| Compound | Symmetry | Case | Method | Remark | Result |
|---|---|---|---|---|---|
| H loss from adsorbed CH3OH to give CH2OH* and H* on Mo(110) after preadsorption of 2.3 C5H5 per nm² | - | 1.75 nm² cell | rev-vdW-DF2 | - | length of the breaking C-H bond in the transition state 1.45 Å; absolute value of the transition-state imaginary frequency, frozen slab 1081 cm^-1; net QTAIM charge on the adsorbate in the transition state -0.43 e; ZPE difference between transition state and initial state -0.18 eV |
| diamond cubic Si | Fd-3m | In on Si's site next to Zn on Si's site, charge -1, atom: Si with 1 Zn at 2.32 Å and 3 Si at 2.33 to 2.36 Å, 2.3 Å from the defect | PBEsol ΔSCF on r2SCAN geometries | such values missed their lab check; one k-point can split like atoms by about 0.3 eV; the frozen core may make Si's shifts 10 to 20% too large | Si 2p core-electron binding energy shift (ΔCEBE) relative to the pristine lattice -0.79 eV |
| porous OSG (SiCOH) network of composition Si27C18O45H54 with three Si atoms for every two methyl groups | - | reaction Si-O + HBr → Si-Br + H-O of one molecule with one Si-O bond, at one 1.62 Å bond picked as typical, with the attacked Si bonded to 3 O and 1 C, and the leaving O to 2 Si at an angle of 141° to the bond | PBE0-D3(BJ) on r2SCAN+rVV10 geometries | the glass is a bond-switching model | calculated zone-center band gap of the bare supercell before adding the molecule 7.82 eV; calculated Γ-point band gap of the supercell in the pre-reaction complex 7.40 eV; calculated band gap Eg at Γ for the transition structure 6.68 eV; calculated Γ-point electronic gap of the cell in the reaction's final state 7.44 eV |
| clean ruthenium (0001) surface | - | triethylaluminium adsorbed on a full inhibitor layer of aniline (bound by aniline → C6H6N* + ½ H2; 1.9 per nm²), 1.57 nm² cell | r2SCAN+rVV10 | - | shortest distance from the molecule's Al to an inhibitor's N 1.99 Å; z-position of the precursor Al relative to the top heavy atom of the undisturbed layer 1.6 Å; net molecular charge in the adsorbed state (Bader partitioning) 0.03 e |
| an adlayer of CN on N-terminated ε-TaN(10-11) | - | 1.12 nm² cell | optB88-vdW//rev-vdW-DF2 | not checked against measurements; lies above a mixture of thinner and denser layers in rev-vdW-DF2 | ΔEf per adsorbate at θ = 8.9 nm⁻² (ref. CH4(g), NH3(g), H2(g)) 2.10 eV |
| AlN(0001) with three NH2 and one NH3 per four surface Al atoms | - | reaction N-H* + MoOCl4 → N-MoOCl3* + HCl, 1.00 nm² cell, gas at 10 Pa | transition-state theory on HSE06-D3(BJ)//r2SCAN+rVV10 | r2SCAN+rVV10 missed its lab check on sticking probabilities; an electron probably moves on adsorption; its electronic state is in doubt; other bonds change too; the adsorbed molecule is an ion; the polar slab has an unscreened field | Arrhenius Ea of the reaction from the adsorbed state at 250 °C 0.57 eV; base-10 logarithm of the unimolecular rate constant from the adsorbed state in s⁻¹ at 250 °C 6.1 |
| gaseous IrF3 | - | name: iridium trifluoride | ωB97M-V without VV10//ωB97X-D3(BJ) | - | magnitude of the dipole moment 2.21 D |
| Ge-substituted Pca2₁ ZrO2, 6.25% of cation sites | - | clamped to the polar phase's (111) plane at -1% biaxial strain, in its own lowest orientation, one quasi-random Zr30Ge2O64 cell | r2SCAN+rVV10 | not checked against measurements | shortest pseudocubic lattice parameter 5.023 Å; bpc (apc ≤ bpc ≤ cpc) 5.041 Å; largest of the three pseudocubic cell lengths 5.284 Å |
| wurtzite-structure AlN containing 8.33 at.% zinc and 8.33 at.% hafnium relative to total cations | - | stress-free, one quasi-random Al40Zn4Hf4N48 cell, lowest unconstrained path found for polarization reversal in 48 formula units | HSE06 on r2SCAN+rVV10 geometries | - | calculated electronic band gap (at the transition state) 3.72 eV |
| disilicon dinitride oxide (Si2N2O) | Cmc21 | silicon vacancy adjacent to hydrogen at an interstitial site, in its lowest form at each charge | r²SCAN | not checked against measurements | relaxation volume in charge state -2 with the Fermi level at the valence band maximum 8.0 Å³; relaxation volume ΔV_rel of the -2 charge state, Fermi energy at the conduction band edge -13.3 Å³ |
| H2* on Co/Si-terminated CoSi(100) | - | - | rev-vdW-DF2 | - | nearest surface Co distance from adsorbate H 1.61 Å; r(H–H) within the adsorbate 0.88 Å |
| CsCl-type LuCd | - | r2SCAN structure | HSE | - | average Fermi velocity 7.77 ×10⁵ m/s |
| a-InGaZnO4 at a low density of 5.24 g/cm³ | - | O atom (bonded to 2 In and 1 Zn at 1.97 to 2.06 Å), defect-free, quenched sample 2 | r²SCAN | such values missed their lab check; a learned potential made the glass | oxygen-17 quadrupolar coupling C_Q 4.99 MHz; quadrupolar asymmetry parameter ηQ 0.35 |
| hydroxylated w-ZnO(0001) with a bridging OH coverage of 5.6 nm⁻² | - | surface O atom (bonded to Zn, and to Mo of the adsorbate; accepting an H bond from O; 0.6 Å above the adsorbate-free surface's top heavy atom) beside intact adsorbed MoO2Cl2, coverage 0.92 per nm² | r2SCAN ΔSCF on r2SCAN+rVV10 geometries | its lab check passed, but had no case like this; the slab has an unscreened polarization field; partly dissociated, with a bond stretched by over 18%; a bond of the surface opens | final-state relaxation term in BE(O 1s) − BE(substrate O 1s) -0.02 eV |
| CrB-type NbB | Cmcm | - | RPBE + Boltzmann transport | the same calculation in r2SCAN missed its lab check | ρph along the a axis at 373 K 17.9 μΩ cm; b-axis phonon-limited resistivity at 373 K 12.5 μΩ cm; ρc(373 K), phonon-limited 11.7 μΩ cm; direction-averaged phonon-limited resistivity at 373 K 13.6 μΩ cm |
| individual Ru adatom on Rh(111) in the presence of 0.25 ML of coadsorbed I | - | - | GGA-PBEsol | the adatom is metastable, as it's lower once it enters or rearranges the surface; functionals disagree on its spin; the added element's arrangement is assumed | shortest interatomic distance to Rh at the equilibrium adsorption site (lowest in energy) 2.38 Å; elevation above the unadsorbed surface's outermost atom at the energetically lowest site -0.23 Å; q_Bader at the most stable adsorption site 0.15 e; adatom local spin magnetic moment, magnitude, by Hirshfeld analysis at the energetically most favourable site 0.00 μB |
| the aqueous cleavage of the Si-Si bond of SiHF-Si on an edge of a ten-atom cage cut from silicon and capped with H, as on a (100) face (a cluster model of silicon) by OH⁻ | - | 3 further explicit waters, etchant at 1 mol/L, associative path | LC-ωPBE-D3(BJ)/SMD//B3LYP-D4 | this method missed its lab check; no saddle was found, so a constrained structure stands in for it | relative Gibbs energy of TS2 (Si-Si cleavage, 25 °C, separated reactants = 0) 10.6 kJ/mol |
| [Hf(C2H5NO2)(OH)2(H2O)3]2+ in water | - | distorted pentagonal bipyramidal, singlet, ligand bound by 2 carboxyl O, protonated at amine N; ligand, in any protonation state: glycinate | B3LYP-D4/C-PCM with no outer waters | - | d_min(Hf–O_carboxyl) 2.320 Å; Hf–O(ligand carboxyl) bond length (max.) 2.346 Å; shortest Hf–O(hydroxide) distance 1.930 Å; largest Hf–O(hydroxido) bond distance 2.002 Å; r_min(Hf–O_water) 2.238 Å; d_max(Hf–OH2) 2.282 Å |
| pristine NiAl(110) | - | O atom (in OH; bonded to H, and to Al and Ni of the surface; donating an H bond to O) of reacted acetic acid (split into C2H3O (on Al and Ni) and OH (on Al and Ni)), coverage 1.08 per nm² | r2SCAN ΔSCF on r2SCAN+rVV10 geometries | not checked against measurements; other products may be lower | oxygen 1s binding energy plus the work function of the adsorbate-free surface, relative to the 1s binding energy of oxygen bonded to hydrogen and carbon in AcOH vapor -4.01 eV; initial-state part of the O 1s shift (relative to O bonded to H and C in gaseous AcOH, after adding the adsorbate-free surface's work function) -0.41 eV; final-state (screening) part of the O 1s shift (relative to O bonded to H and C in gaseous AcOH, after adding the adsorbate-free surface's work function) -3.60 eV |
| TiCl4 adsorbed on fluorinated α-Al2O3(1-102), with 8.2 terminal F and 8.2 bridging F per nm² | - | coverage 0.82 per nm², intact | HSE06-D3//r2SCAN+rVV10 | not checked against measurements; the surface is metastable, as it has a lower form; at best metastable, as a reacted form is lower in r2SCAN+rVV10; a bond of the surface opens | adsorbate binding energy Eb (more negative = stronger binding) -1.72 eV |
| β-phase Ga2O3 (C2/m) doped on O sites to F/(F + O) = 1.11 at.% (6.3×10²⁰ F atoms/cm³) | - | periodic array of neutral dopants, site beside 3 Ga (1 of them tetrahedral), at the undoped r2SCAN lattice, site symmetry m, no spin-orbit coupling | TASK on r2SCAN geometries | not checked against measurements; another form is close in energy, and other methods may prefer it | Fermi energy measured from the bottom of the conduction band 0.772 eV |
| gas-phase dissociative electron attachment e⁻ + GeMe3(CF3) → GeMe2(CF3)⁻ + CH3 | - | - | r2SCAN-D4//ωB97X-D3(BJ) | not checked against measurements | 0 K thermochemical threshold energy 1.26 eV |
| wurtzite Al0.83Sc0.17N with Y on 4.17% of the cation sites | - | stress-free, one quasi-random Al38Sc8Y2N48 cell | GGA-PBEsol | the same calculation in r2SCAN+rVV10 missed its lab check | electromechanical coupling coefficient k_t² 13.8 % |
| aqueous conversion of [Ag(C3H2O4)(H2O)2]⁻ (roughly seesaw, singlet, ligand bound by 2 carboxyl O) to [Ag(C3H2O4)(H2O)]⁻ (trigonal planar, singlet, ligand bound by 2 carboxyl O) | - | balanced by liquid water; ligand, in any protonation state: malonate | ωB97M-V/SMD//B3LYP-D4 with no outer waters | not checked against measurements | standard Gibbs energy change at 25 °C -4.0 kJ/mol |